Computed values

Q: What does r2SCAN give for substitutional Co on the Ni site of the Σ9(221)[11̄0] symmetric tilt grain boundary in CsCl-type NiAl (number of solute atoms per unit GB area = 4.06 nm⁻²) (remark: a lower structure may exist; the solute's site lies off the boundary plane)?
A: The closest Co-Al approach is 2.42 Å, the closest Co-Ni approach is 2.64 Å, the cobalt solute charge by Bader partitioning is -2.03 e and the grain boundary expansion relative to the clean boundary, measured along the boundary normal is -0.04 Å.